Computed values

hydroxylated (101) face of α-cristobalite SiO$_{2}$ with 4.9 OH nm⁻² present as single silanols, band of the O-H stretch of OH bonded to Hf (the highest in wavenumber of 3 such; one mode per cell) at the reacting site before the step Hf-O-H* + Hf(NMe2)4 → Hf-O-Hf(NMe2)3* + HNMe2 (earlier: HfCl4 binds at O-H and loses Cl as HCl, then H2O replaces the grafted group's Cl with OH, releasing HCl (three times)), A$_{cell}$ = 1.6 nm² by DFT-PBEsol (remark: such values missed their lab check in r2SCAN+rVV10) -> harmonic vibrational frequency 3828 cm⁻¹